First-principles data

| formula | system | functional | remark | Zn 2p3/2 core-level shift with respect to the substrate line [eV] |
|---|---|---|---|---|
| pristine am-InGaZnO4 surface | surface Zn atom (bonded to 3 O; 3.0 Å below the surface's top heavy atom) | PBEsol ΔSCF on r2SCAN+rVV10 geometries | its lab check passed, but had no case like this; one small patch, and a learned potential made the glass | 0.36 |